Simulation summary

Al2O3 on (0001) 4H-SiC, Al atom (bonded to 1 O at 1.82 Å, 1 C at 2.04 Å and 2 Al at 2.49 to 2.52 Å; 1.2 Å from the defect's centre; 1.2 Å into the amorphous Al2O3 from the interface at the C face (000-1) of 4H-SiC) at an O vacancy (charge -2; 1.8 Å into the amorphous Al2O3 from the interface at the C face (000-1) of 4H-SiC) in a stack | r2SCAN ΔSCF on HSE06 geometries (remark: atoms' shifts narrowly missed their lab check; one small model of the interface; the frozen core made Al's shifts 12% off in test molecules) | change in the same atom's Al 2p binding energy on introducing the defect -3.41 eV